Simulation summary

amorphous InGaZnO4 of low density (5.53 g/cm³), O atom (bonded to 2 In, 1 Ga and 1 Zn; 3.59 Å from the defect) at an O vacancy (charge +2; the missing O was bonded to 2 In and 1 Zn; nearest metals Zn at 2.8 Å, In at 2.9 Å, Zn at 3.2 Å, In at 3.3 Å and Ga at 3.6 Å) | DFT-r2SCAN (remark: not checked against measurements; a learned potential made the glass; without the cell's charged background, about 0.2 eV higher per unit of positive charge; with the core hole its sign may differ) | initial-state O 1s binding-energy shift (relative to its element's mean in the defect-free film) 0.12 eV | initial-state O 1s binding-energy shift (relative to the same atom without the defect) 0.09 eV